When Mg8C8GeN15 in P1 (middle pair) is calculated with r2SCAN meta-GGA, the minimum Ge–Ge separation is 2.614 angstrom. We ran r2SCAN meta-GGA on Hf6Ta4Ga5Ge in C2/m (close pair) and found that its minimum Ge–Ge separation is 3.235 angstrom.